RuY2LiO6 (space group P21/c) | HSE (remark: not the ground state) | crystallographic density D_x: 5.659 g/cm3 | mean nearest-neighbour (NN) spacing: 2.007 Å | lattice constant a: 5.259 Å | b lattice parameter: 5.654 Å | c-axis lattice parameter: 9.118 Å | lattice parameter β (conventional cell): 124.2 degrees
PbAgBr2Cl (space group Pm) | r²SCAN | highest Γ-point phonon frequency of the simulation cell: 173.6 1/cm | energy relative to the composition-weighted average of AgPbBr3 and AgPbCl3 in their Pm forms: 5.620 meV per atom
Al3ScO6 (space group R-3) | r²SCAN | electron band mass: 0.48 m_0
In2Ba3O6 (space group I4/mmm), -2% biaxial strain in the (110) plane | GGA-PBEsol | lowest optical phonon frequency at Γ (imaginary shown as negative): 53.99 1/cm | ε_∞ (isotropic average): 4.827 | direction-averaged n(0): 2.197
Zn2Hg2CaSe5 (space group I-4m2) | GGA-PBEsol | electron band mass: 0.07 m_0
TiHf2S3Se3 (space group P3m1) | optB88-vdW | V/N: 22.7 Å^3/atom
ordered Mg0.25Cd0.25Zn0.5O (space group Amm2) | r²SCAN | E_form: -1.77 eV per atom
Ag2GaBSeS3 (space group P1) | PET-OMAD-S (machine-learned potential) | V/N: 18.9 Å^3/atom
ordered Zr0.75Ti0.25AuAl (space group C2/m) | GGA-PBEsol | density of electronic states g(E) within roughly 0.4 eV on either side of the Fermi level: 0.729 states/eV per atom | spin polarization near the Fermi level: -0.96 % | VRH shear modulus G: 53.38 GPa | Hill Young's modulus E_H: 141.4 GPa | highest Γ-point phonon frequency of the simulation cell: 337.3 1/cm | largest local magnetic moment (spin contribution): 0.149 Bohr magnetons
As4Se3Te3 (space group Cm), -3% biaxial strain in the (100) plane | PET-OMAD-S+D3(BJ) (machine-learned potential) | V/N: 22.8 Å^3/atom
AuCs4Cl3 (space group Pm-3m) | DFT-LDA | incompressibility: 18 GPa
ordered Mg0.75Cd0.25S (space group P-43m) | r²SCAN (remark: without LO-TO splitting) | highest optical phonon frequency at Γ: 343 1/cm